* In4P3As in #25, neutral In vacancy defect (Vac_{In}) (next to 2 As and 2 P), relative to the pure elements, supercell of 32 atoms: BEEF-vdW (remark: doubtful: it includes the strain energy of another functional's geometry) formation energy 3.30 eV
* Y2Pd2Si in C2/m: r²SCAN lattice constant a 6.986 Å, b-axis lattice constant 8.506 Å, c 4.273 Å, density 6.920 g cm⁻³, avg. NN distance r_NN 2.705 Å, mean bond length at the Pd site for 10-fold coordination 2.866 Å